DFT results

Task: estimate the DFT (r2SCAN) result for monoclinic Ag₆Zn₂In in C2/c.
Answer: average QTAIM charge of Ag -0.17 e, average QTAIM charge of Zn 0.32 e and average QTAIM charge of In 0.40 e